First-principles data

orthorhombic TaNbN$_{2}$ [Pmma] / PBE / lattice constant a 5.596 Å / length of lattice vector b 2.977 Å / unit cell dimension c 5.155 Å / volumetric mass density 11.68 g/cc / ⟨d$_{NN}$⟩ 2.213 Å / average distance between N and its 6 nearest neighbours 2.216 Å